Formula  Symmetry  System  Theory  Remark  Result
wurtzite AlN with Sc on 8.33% of the cation sites  -  stress-free, one quasi-random Al44Sc4N48 cell  LDA  -  a-axis length 3.125 Å; unit-cell edge c 4.952 Å
the gas-phase reaction MoO2 → MoO + O  -  -  a collision-limit estimate on PBE0-D3(BJ)  not checked against measurements  log10 of the upper-bound first-order rate constant (s⁻¹) in the high-pressure limit at 200 °C -50.0; log10 of the upper-bound first-order rate constant (s⁻¹) in the high-pressure limit at 300 °C -38.4; log10 of the upper-bound first-order rate constant (s⁻¹) in the high-pressure limit at 400 °C -30.2
HfIr₃  Pm3̄m, cubic  Fuchs–Sondheimer p = 0, no grain-boundary scattering, averaged over orientations  PBEsol + a Boltzmann size-effect model  not checked against measurements; its bulk resistivity comes from a calculation that missed its lab check  thin-film resistivity at 295 K and 5 nm thickness 18.8 uOhm cm; thin-film resistivity at 295 K and 10 nm thickness 14.9 uOhm cm; thin-film resistivity at 295 K and 20 nm thickness 12.8 uOhm cm; thin-film resistivity at 295 K and 50 nm thickness 11.4 uOhm cm
oxygen vacancy in amorphous mixed In–Zn oxide, metal ratio In:Zn = 1:3  -  sample #4, 153 atoms  DD-PBE0  a learned potential made the glass; not checked against measurements  activation energy for long-range migration out of the deepest trap site, charge +2 1.20 eV